Simulation summary

According to LAK on r2SCAN geometries, an In atom (bonded to 5 O; 3.74 Å from the defect) at an O vacancy holding one H (charge -1; as H on metal; the missing O was bonded to 1 In and 2 Zn; nearest metals Zn at 1.9 Å, In at 2.2 Å, Zn at 2.4 Å, Ga at 3.0 Å and Zn at 3.5 Å) in amorphous-phase InGaZnO4 (remark: such values missed their lab check, which had only other elements; a learned potential made the glass; metals trap two of the electrons, and in HSE06 such forms are almost never as stable as charge +1) has a ¹¹⁵In quadrupolar coupling constant C_Q of 217 MHz.